compound & space group & method & lowest q = 0 optical phonon frequency ν$_{opt}$ (minus sign if imaginary) [1/cm] \\
\hline
Co$_{4}$ZnAl$_{3}$ & P4/mmm, no. 123 & hybrid DFT (HSE06) & 129.2 \\
ScAg5As & P4/mmm & DFT (PBEsol) & 73.25 \\
Ta$_{4}$Re$_{3}$ & I4/mmm, no. 139 & PET-OMat-S (machine-learned potential) & 77.71 \\
K$_{5}$AuP$_{2}$ & R$\bar{3}$m, no. 166 & MACE-MPA-0 (machine-learned potential) & 48.80 \\
SrCaAs$_{4}$O$_{8}$ & Cm, no. 8 & MACE-MPA-0+D3(BJ) (machine-learned potential) & -232.7 \\
C$_{5}$H$_{5}$FBrN & P2$_{1}$/m, no. 11 & rVV10 & 39.92 \\
RbNaIrF6 & P312 & HISS & -298.1 \\
TaIrCu$_{4}$ & F$\bar{4}$3m, no. 216 & DFT (PBEsol) & 96.92 \\